When the (100) surface of In4GaAs5 (I-4, #82) (film thickness 9.5 Å) is calculated with MS0, the CBM depth below vacuum is 3.8 eV.

We ran DFT-LDA on the (101) surface of alpha-cristobalite GeO2 (P41212) (8.2 Å film) and found that its CBM depth below vacuum is 5.2 eV.